Computed values

Formula, Space group, System, Method, Result
TiFePt3Ni3, "P-4m2, No. 115", -, MACE-MPA-0 (machine-learned potential), mean atomic volume 13.5 Å^3/atom
PtCu4, "Immm, No. 71", -, PBEsol, formation energy per atom -0.07 eV atom⁻¹
SnMgO2, "P4/nmm, No. 129", -, LDA, formation energy per atom -2.10 eV atom⁻¹
TiTaAl4, "Imma, No. 74", (100) plane strained biaxially by +1.6%, PBEsol, a 3.883 Å; b 3.996 Å; cell parameter along the c axis 24.75 Å; volumetric mass density 5.824 g/cm3; ⟨dNN⟩ 2.722 Å; smallest first-neighbour distance of tantalum 2.740 Å